Computed values

zinc-blende GaAs in F-43m, Si on Ga's site next to a vacancy of Ga, charge -1, spin 1/2, about C1 symmetry, nucleus: As with 4 Ga at 2.45 to 2.48 Å, 4.08 Å from the atom with the most spin | PBEsol on HSE06 geometries (remark: the sign means little, as η is near 1) | arsenic-75 quadrupolar coupling constant CQ: 5.84 MHz